TaIr in Pmma, (100) surface, 20.6 Å film by mBEEF (remark: doubtful: it includes the strain energy of another functional's geometry) → surface energy γ 2.5 J m⁻²
V2AlC in R3m, (11-20) facet, 8.6 Å film by LDA (remark: doubtful: it includes the strain energy of another functional's geometry) → surface energy γ 3.2 J m⁻²
scheelite-type CsTcO4 in I41/a, (001) surface, 13.9 Å film by SevenNet-l3i5 (machine-learned potential) → surface energy γ 0.1 J m⁻²
LaFeCN in P4/nmm, (100) surface, 7.2 Å film by BLYP (remark: doubtful: it includes the strain energy of another functional's geometry) → surface energy γ 1.4 J m⁻²